Crystal, Symmetry, Case, Functional, Remark, Result
Sr3SiSe, Imma, -, DFT-r2SCAN, -, hole mass (harmonic mean over directions) 1.000 m_e
tetragonal FePd2Pt5, I4/mmm, at 1.5 GPa, DFT-PBEsol, -, density of states within about 0.2 eV of the Fermi level 1.111 states/eV per atom; spin polarisation near the Fermi level -9.71 %; largest spin moment on one atom 3.194 μB
trigonal TiW2S2Se4, P3m1, -, MS2, -, reflectance at 589 nm 35.34 %; refractive index at 589 nm 3.816; extinction coefficient at 589 nm 0.642; refractive index at 193 nm 1.651; extinction coefficient at 193 nm 2.185
hexagonal ZrPdGa, P63/mmc, -, PET-OMat-S (machine-learned potential), -, lowest optical phonon at the zone centre (negative if imaginary) 76.56 cm⁻¹
hexagonal Cu6InSn, P-6m2, -, DFT-PBEsol, without LO-TO splitting, top optical phonon 228 cm⁻¹
orthorhombic NiAg4, Immm, on the lattice of AuAg4, DFT-PBEsol, -, bulk modulus 81 GPa
rhombohedral NbNi4, R-3m, -, DFT-PBEsol, -, net moment 0.3 μB per atom
trigonal Tm2O2Se, P-3m1, -, DFT-PBEsol, -, net moment 0.8 μB per atom